| formula | symmetry | method | result |
|---|---|---|---|
| AgZr4S8 | F-43m | DFT (r2SCAN) | atomic volume 23.1 Å³/atom |
| Zr5Rh2Al4 | Pbam | DFT (r2SCAN) | CIELAB lightness 80; a* value -1; CIE b* 2; CIELAB chroma 2 |